Computed values

We ran harmonic transition-state theory on optB88-vdW//rev-vdW-DF2 on *SiCl2(CH3)2 → *SiCl(CH3)2 + *Cl over Ni(111) (remark: the same calculation in rev-vdW-DF2 missed its lab check on barriers; further bonds break past the saddle) and found that its log10 of the forward rate constant in s⁻¹ at 200 °C is 6.4, its log10 of the forward rate constant in s⁻¹ at 300 °C is 7.4, its log10 of the forward rate constant in s⁻¹ at 400 °C is 8.1, its log10 of the backward rate constant in site⁻¹ s⁻¹ at 300 °C and unit coverages is -1.1 and its log10 of the probability of reaction per surface impingement from the gas at 300 °C is -3.3. We ran harmonic transition-state theory on rev-vdW-DF2 on the elementary step Ru(C2H5)* + O* → Ru(CH3CH)* + OH* on Ru(10-15) (remark: this method missed its lab check on barriers) and found that its log₁₀(k1/s⁻¹), forward step, per site with θ = 1 for each adsorbed reactant, T = 200 °C is 1.3, its log₁₀(k1/s⁻¹), forward step, per site with θ = 1 for each adsorbed reactant, T = 300 °C is 3.3, its log₁₀(k1/s⁻¹), forward step, per site with θ = 1 for each adsorbed reactant, T = 400 °C is 4.7 and its log10 of the backward rate constant in site⁻¹ s⁻¹ at 300 °C and unit coverages is 4.0. We ran harmonic transition-state theory on rev-vdW-DF2 on the W(110) surface reaction cyclo[CH(O)CH2CH2CHCHCH]* → 1,3-cyclohexadiene* + O* (chd: 1,3-cyclohexadiene) (remark: this method missed its lab check on barriers) and found that its log10 of the forward rate constant in s⁻¹ at 200 °C is 10.7, its log10 of the forward rate constant in s⁻¹ at 300 °C is 11.2, its log10 of the forward rate constant in s⁻¹ at 400 °C is 11.5 and its log10 of the backward rate constant in site⁻¹ s⁻¹ at 300 °C and unit coverages is -2.2. We ran harmonic transition-state theory on optB88-vdW//rev-vdW-DF2 on the elementary step Al(CH3CH(CH2)CH3)Br* → CH3CH(CH2)CH3* + AlBr* on Al3Ti(110) (Al termination) (remark: the same calculation in rev-vdW-DF2 missed its lab check on barriers) and found that its log10 of the forward rate constant in s⁻¹ at 200 °C is 7.7, its log10 of the forward rate constant in s⁻¹ at 300 °C is 8.5, its log10 of the forward rate constant in s⁻¹ at 400 °C is 9.0 and its log10 of the backward rate constant in site⁻¹ s⁻¹ at 300 °C and unit coverages is 12.5. When the elementary step C2H4* + O* → CH2CH* + OH* on Co(0001) is calculated with harmonic transition-state theory on r2SCAN+rVV10//rev-vdW-DF2 (remark: the same calculation in rev-vdW-DF2 missed its lab check on barriers), the log₁₀(k1/s⁻¹), forward step, per site with θ = 1 for each adsorbed reactant, T = 200 °C is 2.9, the log₁₀(k1/s⁻¹), forward step, per site with θ = 1 for each adsorbed reactant, T = 300 °C is 4.6, the log₁₀(k1/s⁻¹), forward step, per site with θ = 1 for each adsorbed reactant, T = 400 °C is 5.8 and the log10 of the backward rate constant in site⁻¹ s⁻¹ at 300 °C and unit coverages is 6.6. We ran harmonic transition-state theory on rev-vdW-DF2 on the elementary step CH3OH* + O* → CH3O* + OH* on Mo(110) (remark: this method missed its lab check on barriers; a lower minimum lies just before the saddle) and found that its log₁₀(k1/s⁻¹), forward step, per site with θ = 1 for each adsorbed reactant, T = 200 °C is 11.4, its log₁₀(k1/s⁻¹), forward step, per site with θ = 1 for each adsorbed reactant, T = 300 °C is 11.5 and its log₁₀(k1/s⁻¹), forward step, per site with θ = 1 for each adsorbed reactant, T = 400 °C is 11.6. We ran harmonic transition-state theory on RPBE//rev-vdW-DF2 on the reaction Al(CH3CH(CH2)CH3)3Br* → Al(CH3CH(CH2)CH3)2Br* + CH3CH(CH2)CH3* on Al-terminated γ-TiAl(110) (remark: no saddle was found on the path) and found that its log10 of the forward rate constant in s⁻¹ at 200 °C is 8.3, its log10 of the forward rate constant in s⁻¹ at 300 °C is 9.4, its log10 of the forward rate constant in s⁻¹ at 400 °C is 10.1 and its log10 of the backward rate constant in site⁻¹ s⁻¹ at 300 °C and unit coverages is 7.9. We ran harmonic transition-state theory on RPBE//rev-vdW-DF2 on CH3CHC* dissociation to CH2CHC* + H* on the NiSi(111) surface exposing both Ni and Si and found that its log10 of the forward rate constant in s⁻¹ at 200 °C is 1.0, its log10 of the forward rate constant in s⁻¹ at 300 °C is 3.2, its log10 of the forward rate constant in s⁻¹ at 400 °C is 4.7 and its log10 of the backward rate constant in site⁻¹ s⁻¹ at 300 °C and unit coverages is 3.6. When the reaction IrCp(CO)* → Ir(Cp)* + CO* on Ir(111) is calculated with harmonic transition-state theory on r2SCAN+rVV10//rev-vdW-DF2 (remark: the same calculation in rev-vdW-DF2 missed its lab check on barriers), the log10 of the forward rate constant in s⁻¹ at 200 °C is 12.3, the log10 of the forward rate constant in s⁻¹ at 300 °C is 12.3, the log10 of the forward rate constant in s⁻¹ at 400 °C is 12.4 and the log10 of the backward rate constant in site⁻¹ s⁻¹ at 300 °C and unit coverages is 7.9. We ran harmonic transition-state theory on r2SCAN+rVV10//rev-vdW-DF2 on the reaction Ni(iPr-amd)* → Ni(CH3CH(CH3)NC(CH3)NC(CH3)CH3)* + H* on Ni-terminated δ-Ni2Si(100) (axes b < a < c) (iPr-amd: N,N'-diisopropylacetamidinate) (remark: the same calculation in rev-vdW-DF2 missed its lab check on barriers) and found that its log10 of the forward rate constant in s⁻¹ at 200 °C is 8.6, its log10 of the forward rate constant in s⁻¹ at 300 °C is 9.5, its log10 of the forward rate constant in s⁻¹ at 400 °C is 10.2 and its log10 of the backward rate constant in site⁻¹ s⁻¹ at 300 °C and unit coverages is 8.3. We ran harmonic transition-state theory on RPBE//rev-vdW-DF2 on the reaction AlH2(Me-amd)* → AlH(Me-amd)* + H* on Rh(111) (Me-amd: N,N'-dimethylacetamidinate) (remark: a bond is so stretched that an adsorbate may be little more than its pieces; the path may not begin at the reactant's pose; no saddle was found on the path) and found that its log10 of the forward rate constant in s⁻¹ at 200 °C is 12.9, its log10 of the forward rate constant in s⁻¹ at 300 °C is 12.9 and its log10 of the forward rate constant in s⁻¹ at 400 °C is 12.8. When the Ta(CH3)I4* + H* -> TaI4* + CH4* step on the Al-terminated Al3Ta(110) slab is calculated with harmonic transition-state theory on r2SCAN+rVV10//rev-vdW-DF2 (remark: the same calculation in rev-vdW-DF2 missed its lab check on barriers), the log₁₀(k1/s⁻¹), forward step, per site with θ = 1 for each adsorbed reactant, T = 200 °C is 3.1, the log₁₀(k1/s⁻¹), forward step, per site with θ = 1 for each adsorbed reactant, T = 300 °C is 4.9, the log₁₀(k1/s⁻¹), forward step, per site with θ = 1 for each adsorbed reactant, T = 400 °C is 6.2 and the log10 of the backward rate constant in site⁻¹ s⁻¹ at 300 °C and unit coverages is -9.6. When the surface reaction Al(C2H5)3Br(ads) + ScBr2(ads) → Al(C2H5)2Br(ads) + Sc(C2H5)Br2(ads) on Al/Sc-terminated Al3Sc(111) is calculated with harmonic transition-state theory on r2SCAN+rVV10//rev-vdW-DF2 (remark: the same calculation in rev-vdW-DF2 missed its lab check on barriers; the saddle is only one stage's, and another may be higher; DFT didn't follow the whole path), the log₁₀(k1/s⁻¹), forward step, per site with θ = 1 for each adsorbed reactant, T = 200 °C is 8.5, the log₁₀(k1/s⁻¹), forward step, per site with θ = 1 for each adsorbed reactant, T = 300 °C is 9.0, the log₁₀(k1/s⁻¹), forward step, per site with θ = 1 for each adsorbed reactant, T = 400 °C is 9.5 and the log10 of the backward rate constant in site⁻¹ s⁻¹ at 300 °C and unit coverages is 2.1. We ran harmonic transition-state theory on r2SCAN+rVV10//rev-vdW-DF2 on the surface reaction Ti(HI)(NH)_ads → Ti(NH)_ads + HI_ads at the N/Ti-terminated (100) surface of TiN (remark: the same calculation in rev-vdW-DF2 missed its lab check on barriers) and found that its log10 of the forward rate constant in s⁻¹ at 200 °C is 7.4, its log10 of the forward rate constant in s⁻¹ at 300 °C is 8.5, its log10 of the forward rate constant in s⁻¹ at 400 °C is 9.1 and its log10 of the backward rate constant in site⁻¹ s⁻¹ at 300 °C and unit coverages is 12.9. We ran harmonic transition-state theory on RPBE//rev-vdW-DF2 on SiHF* → SiH* + F* on the Si-terminated NbSi2(10-12) surface (remark: the surface itself rearranges) and found that its log10 of the forward rate constant in s⁻¹ at 200 °C is 5.2, its log10 of the forward rate constant in s⁻¹ at 300 °C is 6.5, its log10 of the forward rate constant in s⁻¹ at 400 °C is 7.4 and its log10 of the backward rate constant in site⁻¹ s⁻¹ at 300 °C and unit coverages is 5.9. We ran harmonic transition-state theory on RPBE//rev-vdW-DF2 on the surface reaction CH2NH2_ads → CH2_ads + NH2_ads at the Al/Ir-terminated (110) surface of IrAl and found that its log10 of the forward rate constant in s⁻¹ at 200 °C is 1.3, its log10 of the forward rate constant in s⁻¹ at 300 °C is 3.4, its log10 of the forward rate constant in s⁻¹ at 400 °C is 4.8 and its log10 of the backward rate constant in site⁻¹ s⁻¹ at 300 °C and unit coverages is 4.7. We ran harmonic transition-state theory on RPBE//rev-vdW-DF2 on CH3NHCH_ad → CH3NHC_ad + H_ad on RhSi(011) (MnP-type, Si-terminated, axes b < a < c) and found that its log10 of the forward rate constant in s⁻¹ at 200 °C is -1.6, its log10 of the forward rate constant in s⁻¹ at 300 °C is 1.0, its log10 of the forward rate constant in s⁻¹ at 400 °C is 2.8 and its log10 of the backward rate constant in site⁻¹ s⁻¹ at 300 °C and unit coverages is 5.9. We ran harmonic transition-state theory on r2SCAN+rVV10//rev-vdW-DF2 on the loss of the N(CH3)2 ligand from adsorbed Al(N(CH3)2)(Cp) to form surface-bound Al(Cp) and N(CH3)2 species on Al/Co-terminated CoAl(110) (remark: the same calculation in rev-vdW-DF2 missed its lab check on barriers; the slab's lower magnetic state isn't used) and found that its log10 of the forward rate constant in s⁻¹ at 200 °C is -2.0, its log10 of the forward rate constant in s⁻¹ at 300 °C is 0.8, its log10 of the forward rate constant in s⁻¹ at 400 °C is 2.7 and its log10 of the backward rate constant in site⁻¹ s⁻¹ at 300 °C and unit coverages is 4.1. When CH3C(CH3)CH3* → CH3C(CH2)CH3* + H* on the Al-terminated RuAl(100) surface is calculated with harmonic transition-state theory on rev-vdW-DF2 (remark: this method missed its lab check on barriers), the log10 of the forward rate constant in s⁻¹ at 200 °C is -0.6, the log10 of the forward rate constant in s⁻¹ at 300 °C is 1.9, the log10 of the forward rate constant in s⁻¹ at 400 °C is 3.6 and the log10 of the backward rate constant in site⁻¹ s⁻¹ at 300 °C and unit coverages is 4.5. We ran harmonic transition-state theory on RPBE//rev-vdW-DF2 on cleavage of fluorine from surface-bound SiF2CH3, with SiFCH3 and F both staying adsorbed, on tetragonal MoSi2(112) terminated by silicon (remark: no saddle was found on the path) and found that its log10 of the forward rate constant in s⁻¹ at 200 °C is 5.5, its log10 of the forward rate constant in s⁻¹ at 300 °C is 6.8, its log10 of the forward rate constant in s⁻¹ at 400 °C is 7.7 and its log10 of the backward rate constant in site⁻¹ s⁻¹ at 300 °C and unit coverages is 8.0. When the reaction Si3H8* + Br* → SiH3SiH2SiH2* + HBr* on Si-terminated tetragonal WSi2(112) is calculated with harmonic transition-state theory on RPBE//rev-vdW-DF2, the log₁₀(k1/s⁻¹), forward step, per site with θ = 1 for each adsorbed reactant, T = 200 °C is -3.7, the log₁₀(k1/s⁻¹), forward step, per site with θ = 1 for each adsorbed reactant, T = 300 °C is -0.9, the log₁₀(k1/s⁻¹), forward step, per site with θ = 1 for each adsorbed reactant, T = 400 °C is 1.0 and the log10 of the backward rate constant in site⁻¹ s⁻¹ at 300 °C and unit coverages is 4.7. When the elementary step CH3C(CH3)O* + O* → CH3C(CH2)O* + OH* on Cu(111) is calculated with harmonic transition-state theory on rev-vdW-DF2 (remark: this method missed its lab check on barriers; a lower minimum lies just before the saddle), the log₁₀(k1/s⁻¹), forward step, per site with θ = 1 for each adsorbed reactant, T = 200 °C is 11.8, the log₁₀(k1/s⁻¹), forward step, per site with θ = 1 for each adsorbed reactant, T = 300 °C is 11.7 and the log₁₀(k1/s⁻¹), forward step, per site with θ = 1 for each adsorbed reactant, T = 400 °C is 11.7. We ran harmonic transition-state theory on RPBE//rev-vdW-DF2 on the surface reaction CHCCHCHCHC(a) → CHCCH(a) + CHCHC(a) over Si-terminated IrSi(011) (axes b < a < c) and found that its log10 of the forward rate constant in s⁻¹ at 200 °C is -2.6, its log10 of the forward rate constant in s⁻¹ at 300 °C is 0.1, its log10 of the forward rate constant in s⁻¹ at 400 °C is 2.1 and its log10 of the backward rate constant in site⁻¹ s⁻¹ at 300 °C and unit coverages is 2.7. We ran harmonic transition-state theory on rev-vdW-DF2 on the splitting of surface-bound MoNF4 into surface-bound MoF4 and one nitrogen adatom on the (001) face of beta-Mo2N terminated by molybdenum and nitrogen (remark: this method missed its lab check on barriers) and found that its log10 of the forward rate constant in s⁻¹ at 200 °C is -2.2, its log10 of the forward rate constant in s⁻¹ at 300 °C is 0.6, its log10 of the forward rate constant in s⁻¹ at 400 °C is 2.5 and its log10 of the backward rate constant in site⁻¹ s⁻¹ at 300 °C and unit coverages is -2.7. We ran harmonic transition-state theory on RPBE//rev-vdW-DF2 on the reaction C2H4* → CH2CH* + H* on Si-terminated Mo5Si3(110) and found that its log10 of the forward rate constant in s⁻¹ at 200 °C is 3.6, its log10 of the forward rate constant in s⁻¹ at 300 °C is 5.1, its log10 of the forward rate constant in s⁻¹ at 400 °C is 6.2, its log10 of the backward rate constant in site⁻¹ s⁻¹ at 300 °C and unit coverages is 8.1 and its log10 of the probability of reaction per surface impingement from the gas at 300 °C is -4.1. When CCCCC* → CCC* + C2* on Si-terminated Mo3Si(110) is calculated with harmonic transition-state theory on r2SCAN+rVV10//rev-vdW-DF2 (remark: the same calculation in rev-vdW-DF2 missed its lab check on barriers; the barrier may be far too high, as the path may not begin at the reactant's lowest pose), the log10 of the forward rate constant in s⁻¹ at 200 °C is -3.1, the log10 of the forward rate constant in s⁻¹ at 300 °C is -0.2, the log10 of the forward rate constant in s⁻¹ at 400 °C is 1.8 and the log10 of the backward rate constant in site⁻¹ s⁻¹ at 300 °C and unit coverages is 4.3. We ran harmonic transition-state theory on rev-vdW-DF2 on the reaction Pt(cod)* → Pt(cyclo[CH2CH2CHCHCH2CHCHCH])* + H* on Si-terminated PtSi(011) (axes b < a < c) (cod: 1,5-cyclooctadiene) (remark: this method missed its lab check on barriers) and found that its log10 of the forward rate constant in s⁻¹ at 200 °C is 2.1, its log10 of the forward rate constant in s⁻¹ at 300 °C is 3.9, its log10 of the forward rate constant in s⁻¹ at 400 °C is 5.1 and its log10 of the backward rate constant in site⁻¹ s⁻¹ at 300 °C and unit coverages is -1.3. We ran harmonic transition-state theory on rev-vdW-DF2 on the surface reaction CHCCHCHC(ad) → CCHCHC(ad) + CH(ad) on Si-terminated TiSi2(021) (C49 phase, axis order a < c < b) (remark: this method missed its lab check on barriers; the barrier may be too low, as DFT didn't follow the whole path) and found that its log10 of the forward rate constant in s⁻¹ at 200 °C is -3.3, its log10 of the forward rate constant in s⁻¹ at 300 °C is -0.4, its log10 of the forward rate constant in s⁻¹ at 400 °C is 1.7 and its log10 of the backward rate constant in site⁻¹ s⁻¹ at 300 °C and unit coverages is -2.1. We ran harmonic transition-state theory on r2SCAN+rVV10//rev-vdW-DF2 on SiHF3(a) → SiHF2(a) + F(a) on the (110) face of CsCl-prototype RuSi terminated by both Ru and Si (remark: the same calculation in rev-vdW-DF2 missed its lab check on barriers; a pose with a barely broken bond is lower; the barrier may be too low, as DFT didn't follow the whole path; it probably has a faster way to split; DFT didn't follow the whole path) and found that its log10 of the forward rate constant in s⁻¹ at 200 °C is 1.0, its log10 of the forward rate constant in s⁻¹ at 300 °C is 2.8 and its log10 of the forward rate constant in s⁻¹ at 400 °C is 4.1.